First-principles data

Compound & Symmetry & System & Functional & Remark & Result \\
\hline
In$_{3}$PdRu$_{2}$Sc$_{3}$ & P$\bar{6}$2m & (10$\bar{1}$0) slab, thickness t = 13.2 Å & GGA-PBEsol & - & work function 3.87 eV \\
In$_{4}$ScY$_{3}$ & P4/mmm & (110) slab, thickness t = 5.1 Å & r2SCAN meta-GGA & - & density of states within about 0.2 eV of the Fermi level 1.102 states/eV per atom \\
super-Cmcm InSb & - & Co$_\text{In}$ defect (site 1 of 2), 1 out of 12 & PBEsol+DMFT & - & largest lasting moment of a d shell in the paramagnet 0.149 μB; largest instantaneous moment of a d shell 1.342 μB \\
ordered In$_{0.25}$Ga$_{0.75}$As$_{0.5}$Sb$_{0.5}$ & Fmm2 & - & GGA-PBEsol & - & energy of formation -0.16 eV per atom \\
Ge$_{2}$Ru$_{2}$Yb & I4/mmm & Ge$_\text{Ru}^{0}$ defect, 25-atom supercell, referenced to the pure elements & PET-OMat-S (machine-learned potential) & - & defect formation energy 1.92 eV \\
In$_{3}$N$_{7}$Sc$_{4}$ & Imm2 & In$_\text{Sc}^{0}$ defect (site 2 of 4), 28-atom supercell, referenced to the pure elements & r2SCAN meta-GGA & - & defect formation energy 4.32 eV \\
SrY4In5 & P4/mmm & (110) surface, 5.3 Å film & HSE06 hybrid DFT & doubtful & density of states within about 0.2 eV of the Fermi level 0.533 states/eV per atom \\
Br$_{6}$Cs$_{2}$InNa & Fm$\bar{3}$m & V$_\text{Br}^{0}$ defect, 30-atom supercell, referenced to the pure elements & MACE-MPA-0+D3(BJ) (machine-learned potential) & - & defect formation energy 2.36 eV \\
Ni2AgSn4 & R-3m & (0001) surface, 8.8 Å film & BEEF-vdW & - & work function 4.35 eV \\
AuIn$_{2}$Ni$_{2}$ & P3m1 & V$_\text{Ni}^{0}$ defect (next to 4 Au, 4 In and 3 Ni), supercell of 30 atoms & v2-sregTM & - & density of states within about 0.4 eV of the Fermi level 0.577 states/eV per atom \\
Ca$_{2}$O$_{4}$Pt & Pbam & Pt$_\text{Ca}^{0}$ defect, supercell of 28 atoms & HSE06 hybrid DFT & - & mean outward shift of the defect site's first shell of neighbours 0.001 Å; largest shift of a host atom 0.310 Å \\
A15 AlNb$_{3}$ & - & Cd$_\text{Al}$ defect, with 25% cadmium & SCAN & - & density of states within about 0.4 eV of the Fermi level 1.164 states/eV per atom \\
CGe$_{2}$La$_{2}$Mn$_{2}$ & C2/m & (010) slab, thickness t = 10.2 Å & HSE06 hybrid DFT & doubtful: it includes the strain energy of another functional's geometry & surface energy -0.13 J/m² \\
Ag$_{6}$Al & R$\bar{3}$ & (11$\bar{2}$0) slab, thickness t = 7.6 Å & HSE06 hybrid DFT & - & density of states within about 0.2 eV of the Fermi level 0.295 states/eV per atom \\
Pt$_{3}$Si & C2/m & Sn$_\text{Si}$ defect, 1 out of 8 & r2SCAN+SOC & doubtful: it includes the strain energy of another functional's geometry & substitution energy 1.26 eV \\
Ni$_{9}$W$_{4}$ & R$\bar{3}$m & (10$\bar{1}$1) slab, thickness t = 3.9 Å & GGA-PBEsol & - & surface energy 2.84 J/m² \\
NbO$_{4}$Ti & Cm & - & r2SCAN meta-GGA & - & lattice constant a 8.939 Å; lattice constant b 6.704 Å; lattice constant c 7.316 Å \\
Ga$_{8}$Ru$_{3}$Sc$_{3}$Zn & Pm$\bar{3}$m & dopants on mutually distant sites & r2SCAN meta-GGA & - & density of states within about 0.4 eV of the Fermi level 0.381 states/eV per atom \\
IrNbBa$_2$O$_6$ & Fm$\bar{3}$m & - & HSE06 hybrid DFT & - & theoretical widest gap near the Fermi level 2.943 eV; theoretical gap between filled and empty levels 2.943 eV \\
Ba$_{4}$Ga$_{2}$O & P2$_{1}$/m & - & r2SCAN meta-GGA & - & lattice constant a 8.102 Å; lattice constant b 7.447 Å; lattice constant c 8.863 Å \\
SnPtS2Se2 & C2/m & - & HSE06+D3 & - & theoretical band gap 1.40 eV \\
InO$_{4}$P & I4$_{1}$/amd & V$_\text{O}^{0}$ defect, 36-atom supercell, referenced to the pure elements & GGA-PBEsol & - & defect formation energy 4.36 eV \\
C$_{6}$NbTi$_{5}$ & P2/m & V$_\text{C}^{0}$ defect (site 2 of 4), 24-atom supercell, referenced to the pure elements & r2SCAN+SOC & - & defect formation energy 1.22 eV \\
MnSi$_{2}$Zr$_{6}$ & P31m & - & r2SCAN+rVV10 & - & density of states within about 0.4 eV of the Fermi level 0.991 states/eV per atom \\
Ca$_{3}$In$_{3}$PdSn$_{2}$ & P$\bar{6}$2m & (10$\bar{1}$0) slab, thickness t = 19.6 Å & HSE06 hybrid DFT & doubtful & density of states within about 0.2 eV of the Fermi level 0.369 states/eV per atom \\
Cl$_{2}$O$_{2}$W & Cc & - & rVV10 & - & mean electron mass 0.76 electron masses \\
As$_{2}$LaLi$_{3}$ & P$\bar{3}$m1 & (10$\bar{1}$0) slab, thickness t = 11.2 Å & HSE06 hybrid DFT & - & surface energy 1.14 J/m² \\
ordered W$_{0.5}$Mo$_{0.5}$S$_{2}$ & - & substitutional vanadium impurity at the molybdenum site in a sheet, 1 out of 6 & r2SCAN-L & - & work function 5.80 eV \\
Co$_{3}$Fe$_{2}$Mn & Cmmm & (100) slab, thickness t = 8.3 Å & r2SCAN meta-GGA & - & work function 3.71 eV \\
InTi$_{8}$ & I4/mmm & (100) slab, thickness t = 17.7 Å & HSE06 hybrid DFT & - & work function 3.16 eV \\
AgCaLaSe$_{3}$ & P2$_{1}$/m & (010) slab, thickness t = 8.3 Å & GGA-PBEsol & doubtful: this method may have relaxed the cell to another structure than the given one & electron affinity 3.69 eV \\
Ge$_{2}$La$_{2}$Mg & P4/mbm & - & GGA-PBEsol & - & density of states within about 0.4 eV of the Fermi level 0.421 states/eV per atom \\